Relaxed structures from a DFT study of SiH4 adsorbed on Mo(110) precovered with 2.7 N(CH3)2 per nm²

They can include metastable forms and reference structures, such as a clean host or a free molecule. Learned potentials proposed many of the starting structures, and made any amorphous part.

A slab (C6H22Mo64N3Si), relaxed in rev-vdW-DF2 with the first 32 atoms held:
96
Lattice="10.9074 0 0 -3.6358 10.2836 0 0 0 22.5" pbc="T T F"
Mo 0 0 6
Mo 2.727 0 6
Mo 5.454 0 6
Mo 8.181 0 6
Mo -0.909 2.571 6
Mo 1.818 2.571 6
Mo 4.545 2.571 6
Mo 7.272 2.571 6
Mo -1.818 5.142 6
Mo 0.909 5.142 6
Mo 3.636 5.142 6
Mo 6.363 5.142 6
Mo -2.727 7.713 6
Mo 0 7.713 6
Mo 2.727 7.713 6
Mo 5.454 7.713 6
Mo 0.909 1.285 8.226
Mo 3.636 1.285 8.226
Mo 6.363 1.285 8.226
Mo 9.089 1.285 8.226
Mo 0 3.856 8.226
Mo 2.727 3.856 8.226
Mo 5.454 3.856 8.226
Mo 8.181 3.856 8.226
Mo -0.909 6.427 8.226
Mo 1.818 6.427 8.226
Mo 4.545 6.427 8.226
Mo 7.272 6.427 8.226
Mo -1.818 8.998 8.226
Mo 0.909 8.998 8.226
Mo 3.636 8.998 8.226
Mo 6.363 8.998 8.226
Mo 9.989 2.571 10.441
Mo 9.097 5.107 10.449
Mo -0.007 7.717 10.436
Mo -3.618 10.282 10.449
Mo 1.847 10.279 10.437
Mo 1.812 2.587 10.465
Mo 4.548 2.579 10.488
Mo 7.256 2.58 10.472
Mo 0.915 5.133 10.493
Mo 3.66 5.143 10.459
Mo 6.358 5.149 10.456
Mo 2.713 7.719 10.475
Mo 5.447 7.731 10.478
Mo 8.179 7.709 10.475
Mo -0.885 10.274 10.464
Mo 4.536 10.274 10.48
Mo 3.605 1.263 12.542
Mo 0.882 1.286 12.569
Mo 9.113 1.311 12.55
Mo 8.226 3.874 12.559
Mo -0.911 6.407 12.645
Mo 1.853 6.447 12.582
Mo 4.558 6.366 12.582
Mo 7.248 6.424 12.574
Mo 6.414 1.328 12.681
Mo 2.694 3.803 12.712
Mo 5.378 3.821 12.698
Mo 0.038 3.897 12.709
Mo 6.31 8.935 12.721
Mo -1.936 9.044 12.664
Mo 0.976 9.001 12.668
Mo 3.657 9.092 12.719
N 5.958 2.605 14.445
H -1.186 6.445 14.447
H 0.745 9.352 14.441
N 1.363 3.752 14.481
Si -0.416 8.031 14.502
H -1.855 8.97 14.529
N 4.981 8.969 14.481
H 1.254 1.597 14.732
H 7.943 3.428 14.728
H 8.821 0.795 14.818
H 4.024 1.76 14.814
H 4.764 6.84 14.79
H 1.602 5.841 14.907
C 1.224 2.548 15.314
C 7.03 3.139 15.299
C 4.897 2.166 15.363
C 1.442 4.879 15.428
C 4.887 7.789 15.355
C 5.074 10.129 15.381
H 0.274 2.566 15.88
H 6.687 4.03 15.857
H 5.263 1.368 16.038
H 7.379 2.381 16.029
H 2.059 2.462 16.037
H 4.523 3.009 15.977
H 0.511 4.979 16.018
H 5.804 7.665 15.963
H -0.28 7.926 15.991
H 4.015 7.874 16.032
H 4.162 10.229 16.002
H 2.29 4.734 16.125
H 5.952 10.037 16.05
